Computed values

Calculations on ordered Sc₀.₅In₀.₅N in R-3m with PBEsol on HSE06 bands with spin–orbit coupling (remark: doubtful) yield a basal-plane hole mobility at 300 K of 209.3 cm²/Vs, a hole mobility along the c axis at 300 K of 73.08 cm²/Vs, an average μ_h in the strain plane at 300 K of 209.3 cm²/Vs and a hole mobility perpendicular to the strained plane at 300 K of 73.08 cm²/Vs.